Computed values

EAM (force field) predicts that AlNiCoTa (F-43m) has a Voigt–Reuss–Hill shear modulus of 22.52 GPa, a Hill-averaged Young's modulus of 63.93 GPa, an elastic constant C11 of 135.7 GPa, an elastic constant C12 of 130.0 GPa, an elastic constant C44 of 62.10 GPa and a Poisson's ratio (Hill) of 0.419. PBEsol+D3 predicts that Mg2SeTe (I-42d) has a Voigt–Reuss–Hill shear modulus of 12.02 GPa, a Hill-averaged Young's modulus of 32.98 GPa, an elastic constant C11 of 51.70 GPa, an elastic constant C12 of 37.81 GPa, an elastic constant C13 of 38.56 GPa and an elastic constant C33 of 52.79 GPa. GFN1-xTB (tight binding) predicts that SnSi8C (Cm) has a Voigt–Reuss–Hill shear modulus of 40.79 GPa, a Hill-averaged Young's modulus of 106.8 GPa, a Poisson's ratio (Hill) of 0.309, an empirical Vickers hardness estimate of 6.159 GPa, a speed of sound (longitudinal, polycrystalline) of 7.083 km/s and an isotropic aggregate VS of 3.720 km/s. optB88-vdW predicts that Au2RbCsO2 (Immm) has a Voigt–Reuss–Hill shear modulus of 13.58 GPa, a Hill-averaged Young's modulus of 36.11 GPa, a maximum zone-centre phonon frequency ω_max of the modelled cell of 510.7 cm^-1, a Poisson's ratio (Hill) of 0.330, a speed of sound (longitudinal, polycrystalline) of 2.729 km/s and an isotropic aggregate VS of 1.376 km/s. DFT (PBEsol) predicts that SbAlO3 (R3m) has a Voigt–Reuss–Hill shear modulus of 58.88 GPa, a Hill-averaged Young's modulus of 151.2 GPa, an elastic constant C11 of 271.8 GPa, an elastic constant C12 of 94.46 GPa, an elastic constant C13 of 25.88 GPa and an elastic constant C33 of 231.0 GPa. Stillinger-Weber (force field) predicts that ZnCd2SeTe2 (I-4m2) has a Voigt–Reuss–Hill shear modulus of 22.58 GPa, a Hill-averaged Young's modulus of 58.68 GPa, an elastic constant C11 of 82.44 GPa, an elastic constant C12 of 28.01 GPa, an elastic constant C13 of 36.23 GPa and an elastic constant C33 of 72.96 GPa. DFT (PBEsol) predicts that Zn3Mg3S4Se2 (Cm) has a Voigt–Reuss–Hill shear modulus of 22.18 GPa, a Hill-averaged Young's modulus of 59.47 GPa and a Poisson's ratio (Hill) of 0.341. MACE-MPA-0 (machine-learned potential) predicts that Lu2TaNbO8 (P2) has a Voigt–Reuss–Hill shear modulus of 53.97 GPa, a Hill-averaged Young's modulus of 139.4 GPa, a maximum zone-centre phonon frequency ω_max of the modelled cell of 777.4 cm^-1, a ΔH_mix relative to LuTaO4 (P2/c) and LuNbO4 (P2/c) of 3.765 meV atom⁻¹, a Poisson's ratio (Hill) of 0.292 and a speed of sound (longitudinal, polycrystalline) of 4.622 km/s.